DFT results

Q: What does r2SCAN+SOC give for a S-on-N substitution (next to 1 Nb, 1 Ta and 4 Ti) in N$_{4}$NbTaTi$_{2}$ (I4/mmm) (1 out of 20)?
A: The density of states within about 0.4 eV of the Fermi level is 0.416 states/eV per atom.

Q: What does r²SCAN give for neutral interstitial P in P$_{2}$YZr (R$\bar{3}$m) (supercell size: 28 atoms)?
A: The density of states within about 0.4 eV of the Fermi level is 0.346 states/eV per atom.

Q: What does HSE give for a B-on-P substitution (3-fold site) in Ba$_{3}$Cu$_{4}$P$_{4}$ (P$\bar{3}$m1) (1 out of 12)?
A: The density of states within about 0.4 eV of the Fermi level is 0.409 states/eV per atom.

Q: What does HSE give for IrNiPt$_{4}$Si$_{4}$ (Pm)?
A: The density of states within about 0.4 eV of the Fermi level is 0.303 states/eV per atom.

Q: What does r²SCAN give for Ir$_{2}$Si (Pnma)?
A: The density of states within about 0.4 eV of the Fermi level is 0.450 states/eV per atom.

Task: estimate the GGA-PBEsol result for a Cd-on-Mg substitution (10-fold site) in Mg$_{5}$PtY (Cmcm) (1 out of 30).
Answer: density of states within about 0.4 eV of the Fermi level 0.483 states/eV per atom

Task: estimate the HSE result for a neutral Sr-site vacancy (14-fold site) in Ag$_{2}$Sr$_{3}$ (R$\bar{3}$) (supercell size: 30 atoms).
Answer: density of states within about 0.4 eV of the Fermi level 0.595 states/eV per atom

Q: What does WC give for SrMg6In2 (P4/mmm)?
A: The density of states within about 0.4 eV of the Fermi level is 0.417 states/eV per atom.